[HSE] V8Mo3 (C2/m) (remark: doubtful: it includes the strain energy of another functional's geometry): formation energy per atom = -0.09 eV per atom
[GGA-PBEsol] Hg2MgBe2Se3Te2 (Cm): formation energy per atom = -0.43 eV per atom